## (Al, Gd)-codoped Hf0.5Zr0.5O2 in the antipolar Pbca structure (6.25% and 6.25% cation substitution, respectively, with compensating vacancies at 3.12% of O sites), stress-free, one quasi-random Hf14Zr14Al2Gd2O62 cell
HSE06 on r2SCAN+rVV10 geometries results
remark: not checked against measurements; 4f levels left out
highest occupied level relative to that of the polar Pca2_1 phase, aligned at the anions: -0.01 eV
CBM position referenced to the CBM of the polar Pca21 phase, using anion alignment: 0.32 eV

## non-polar orthorhombic (Pbcn) HfO2 with Ba on 3.12% of the cation sites and Nb on 6.25% of the cation sites, stress-free, one quasi-random Hf29Nb2BaO64 cell
HSE06 on r2SCAN+rVV10 geometries results
remark: not checked against measurements
highest occupied level relative to that of the polar Pca2_1 phase, aligned at the anions: -0.40 eV
CBM position referenced to the CBM of the polar Pca21 phase, using anion alignment: 0.20 eV